Computed values

r2SCAN with spin–orbit coupling run on monoclinic BiTeO4 (No. 9), hole carriers finished: maximum power factor divided by relaxation time at room temperature = 15 ×10¹⁰ W/(m K² s), maximum power factor divided by relaxation time at 600 K = 19 ×10¹⁰ W/(m K² s), maximum power factor divided by relaxation time at 900 K = 20 ×10¹⁰ W/(m K² s)
r2SCAN run on tetragonal Ru2Si3 (P-4c2) finished: largest longitudinal component of the piezoelectric stress tensor in any direction = 2.24 C m⁻², highest longitudinal piezoelectric charge constant d = 9.6 pC/N, largest shear piezoelectric modulus d = 34.4 pC/N, magnitude of dh = 0.0 pC/N, maximum longitudinal piezoelectric voltage coefficient = 10.4 mV m/N, largest squared electromechanical coupling coefficient for thickness vibration = 1.5 %
r2SCAN run on rhombohedral ZnGeAsP (No. 160), at T = 300 K finished: median group velocity vg of the heat carriers in the most thermally resistive direction = 1.5 km s⁻¹, median phonon lifetime (heat-carrying modes, minimum-κ direction) = 69 ps
r2SCAN run on orthorhombic strontium indium gallium sulfide (Sr2InGaS5) (No. 36) finished: volume per atom = 23 A^3/atom